Simulation summary

second transition state (TS2) of In–Sb bond oxidation by H2O2 in water, InCl2(H2O)–SbH2 InSb model cluster, 3 further explicit waters, etchant at 1 mol/L, multistep oxidation; at this point: Sb-O forms, In-Sb breaks and O-O breaks; B3LYP-D4/C-PCM; In(central)–Sb(leaving) bond length: 2.906 Å; modulus of the imaginary frequency ωi: 485 1/cm